First-principles data

With DFT-r2SCAN, we obtain for lithium lead iodide [R-3] a mass density of 5.19 g/cm^3, an energy above the convex hull of competing phases of 38 meV per atom and a cohesion energy of 2.61 eV atom⁻¹. Calculations on a (111)-oriented surface of La3Si [Pnma] with DFT-r2SCAN yield a surface energy σ of 0.81 J m⁻².